Calculated properties

With WC, we obtain for RbLaSe2 [R-3m] a hole eff. mass (directional harmonic avg.) of 0.606 m0.

Calculations on Ti₃PtCo₂ [P4/mmm] with MVS yield a net spin moment of 0.3 Bohr magnetons per atom.